{"compound": "InPtZn", "space_group": "Imma", "method": "PBEsol", "calculated band gap Eg [eV]": 0.00}